Computed values

Q: What does SevenNet-0 (machine-learned potential) give for Ga₂Ni₃Mn (space group P-3m1, #164) (under biaxial strain of +1.5% in the (0001) plane, other dimensions fixed)?
A: The lowest q = 0 optical phonon frequency ν_opt (minus sign if imaginary) is 63.73 cm^-1.